Simulation summary

MoRhIr6 (space group P-6m2); r²SCAN; real part of the dielectric function at 633 nm -2.9; optical dielectric constant (imaginary part, 633 nm) 37
Sc4Al3 (space group P6/mmm); r²SCAN; perceptual lightness L* 82; CIELAB a* -1; yellowness (b*) 2; CIE 1976 a,b chroma 2